Simulation summary

SrPtAuGa<sub>2</sub> (space group P4/nmm, no. 129); r²SCAN; Pt 5d electron count per atom (filled states) 9.1; Pt 5d-band center vs. E<sub>F</sub> (occupied states) -3.51 eV; Au 5d electron count per atom (filled states) 9.6; Au 5d-band center vs. E<sub>F</sub> (occupied states) -4.98 eV; Ga 4s electron count per atom (filled states) 1.4; Ga 4s-band center vs. E<sub>F</sub> (occupied states) -6.49 eV
Rb2AgGaF6 (space group #225); r²SCAN; Ga 4p electron count per atom (filled states) 0.6; centre of gravity of the occupied Ga 4p states with respect to the top of the valence band -5.17 eV; F 2p electron count per atom (filled states) 5.7; centre of gravity of the occupied F 2p states with respect to the top of the valence band -3.65 eV